According to ωB97X-D3(BJ), the transition state for conversion of RuCl₄ and CH₃OH into Ru(CH₃O)Cl₃ and HCl by homogeneous vapor-phase protonolysis (singlet path) has a distance between the Ru and Cl atoms of the bond being broken of 2.49 Å, a breaking-bond Ru-Cl MBO of 0.58, a distance between the H and O atoms of the bond being broken of 1.23 Å, a breaking-bond H-O MBO of 0.37, a bond-forming Ru···O distance of 1.87 Å and a Mayer bond order of the developing ruthenium–oxygen bond of 0.75.
At the ωB97X-D3(BJ) level, the product-side complex on the gas-phase ligand-exchange pathway from RuCl₂(CO)₃ + Si₂H₆ to RuHCl(CO)₃ + SiH₃SiH₂Cl (singlet) shows a Ru-Cl bond length (bond that breaks during the reaction) of 2.50 Å, a Ru–Cl Mayer BO (bond cleaved in the reaction) of 0.40, a Si-H bond length (bond that breaks during the reaction) of 3.47 Å, a Si–H Mayer BO (bond cleaved in the reaction) of 0.00, a Ru–H distance (bond formed in the reaction) of 1.60 Å and a Mayer bond index of the Ru-H bond that the reaction creates of 0.89.
According to ωB97X-D3(BJ), gaseous RuCl2Br (name: bromodichlororuthenium) has a Ru–Cl interatomic distance (central atom to ligand) of 2.198 Å, a distance between Ru and Br of 2.294 Å, a Br–Ru–Cl valence angle of 104 degrees and an angle subtended at Ru by two Cl atoms of 152 degrees.
At the ωB97X-D3(BJ) level, gaseous RuCl2(CO)4 (name: tetracarbonyldichlororuthenium) shows a Ru–Cl interatomic distance (central atom to ligand) of 2.380 Å, a shortest central atom–ligand distance d(Ru–C) of 1.918 Å, a longest Ru–C distance from the central atom to a ligand of 1.980 Å, a minimum C-Ru-C angle of 94 degrees, a largest C–Ru–C bond angle of 167 degrees and a narrowest C–Ru–Cl angle of 85 degrees.